Calculated properties

At the PBE level, intermetallic NdPrCo10 in Pmmm, No. 47 shows a volume of 14.3 Å³/atom.
According to r²SCAN, scandium tantalum oxide (ScTaO4) in Cmmm, No. 65 has a formation energy of -3.43 eV atom⁻¹.
At the PBEsol level, Cs2SrV4O12 in P4/mmm (at 1.5 GPa) shows a lowest zone-center optical phonon frequency (negative if imaginary) of -25.68 cm⁻¹, a mean electronic dielectric constant ε∞ of 3.390, a n∞ (orientational average) of 1.841 and a signed birefringence (nε − nω) of -0.035.
According to PBE, As2Ga3P in P6_3mc, No. 186 has a volume of 22.7 Å³/atom.
At the PBEsol level, intermetallic AuAl2Bi2 in C2/c, No. 15 (-1% [001] uniaxial strain) shows a cell length a of 11.74 angstrom, a b-axis length of 6.266 angstrom, a unit-cell parameter c of 6.364 angstrom, a volumetric mass density of 9.528 g/cm3, an average nearest-neighbour interatomic distance of 2.693 angstrom and a minimum first-shell coordination distance d_min of Al of 2.559 angstrom.
At the PBEsol level, hcp Pd in P63/mmc (+2% biaxial strain in the (10-10) plane) shows a lowest zone-center optical phonon frequency (negative if imaginary) of 50.16 cm⁻¹.
At the PBEsol level, manganese oxide (Mn6O) in P-31m, No. 162 shows a calculated VBM–CBM gap of 0.00 eV.
According to PBEsol, ruthenium cobalt nickel silicide (RuCoNiSi6) in P3m1, No. 156 (under biaxial strain of +2% in the (0001) plane) has a strain perpendicular to the (0001) plane of -1.471 %.
According to PBE, barium silver zirconium telluride (BaAg2ZrTe4) in Cmm2, No. 35 (+1% [010] uniaxial strain) has a CBM effective mass of 0.52 m₀.
At the PET-MAD-S 1.6 (machine-learned potential) level, hafnium tungsten silicide (HfWSi4) in F222, No. 22 (remark: without LO-TO splitting) shows a highest phonon wavenumber at q = 0 (without LO–TO splitting) of 416 cm⁻¹.
At the WC level, CsCl-type CsBr in Pm-3m (remark: doubtful) shows a hole effective mass mh* harmonically averaged over directions of 1.039 m₀.
According to HSE06, cesium lithium indium chloride (Cs2LiInCl4) in P4mm, No. 99 has a calculated VBM–CBM gap of 3.79 eV.
At the PET-MAD-S 1.6 (machine-learned potential) level, strontium lutetium aluminum germanide (SrLuAl4Ge4) in P2/m, No. 10 (under biaxial strain of +2.4% in the (001) plane) shows a volume of 22.2 Å³/atom.
According to HSE06@PBE, AlBN2 in P3m1 (+1.5% shear strain between [1-100] and [11-20]) has a calculated minimum direct energy gap of 6.353 eV.
At the PBEsol level, Cd4S2SeTe in P3m1, No. 156 (P3m1 atomic arrangement with 40% mixed pairs) shows a cell length a of 4.266 angstrom, a unit-cell parameter c of 14.02 angstrom, a volumetric mass density of 5.416 g/cm3 and an average nearest-neighbour interatomic distance of 2.568 angstrom.
According to PBEsol+D3(BJ), Ga2AlAs3 in Imm2 has a hole effective mass mh* harmonically averaged over directions of 0.144 m₀.